{"formula": "ordered In₀.₇₅Ga₀.₂₅Se", "sg": "Pm", "case": "isolated sheet, 2L", "xc": "HSEsol", "remark": "doubtful", "ionization energy [eV]": 6.16}
{"formula": "hexagonal-diamond Ge", "sg": "P63/mmc", "case": "(11-20) surface, 10.0 Å film, hydrogen-capped", "xc": "DFT-PBEsol", "ionization energy [eV]": 4.46}